DFT results

Crystal  Symmetry  Case  Method  Remark  Surface energy [J/m²]
O3-type sodium titanium disulfide (11-20) surface  -  13.9 Å thick layer  DFT (LDA)  doubtful: it includes the strain energy of another functional's geometry  0.77
CoAg2Cu2 (001) surface  I4/mmm, No. 139  9.0 Å thick layer  GAM  doubtful: it includes the strain energy of another functional's geometry  0.66
MgCu2GeSe4 (100) surface  I-42m, No. 121  14.3 Å thick layer  hybrid DFT (HSE06)  -  0.73
Ba2ZnNAs (010) surface  P21/m, No. 11  4.1 Å thick layer  BEEF-vdW  doubtful: it includes the strain energy of another functional's geometry  0.50
CdHg2S3 (100) surface  I-4m2, No. 119  8.3 Å thick layer  MACE-MPA-0+D3(BJ) (machine-learned potential)  -  0.38
MgNi2P2 (100) surface  I4/mmm, No. 139  5.7 Å thick layer  DFT (r2SCAN)  -  1.16
TaPt3Ni  C2/c  (001) surface, 4.4 Å film  DFT (r2SCAN)  -  1.98
SrNiGe2 (11-20) surface  R-3m, No. 166  4.0 Å thick layer  DFT-PBEsol  -  1.02
Ti6ZnTe2 (10-10) surface  P-62m, No. 189  12.2 Å thick layer  PET-MAD-S 1.6 (machine-learned potential)  -  1.38
Sn3Ge5C2 (010) surface  Imm2, No. 44  7.7 Å thick layer  DFT-PBEsol  -  0.69
FeB4  Pnnm  (001) surface, 9.0 Å film  PET-OMat-S (machine-learned potential)  -  2.50
Hf4Ru3Ir  I4/mmm  (100) surface, 6.8 Å film  HISS  doubtful: it includes the strain energy of another functional's geometry  2.52